Computed values

gaseous GeHF3⁻, doublet, anion of: trifluorogermane
functional: ωB97X-D3(BJ)
largest F-Ge-H angle: 104 degrees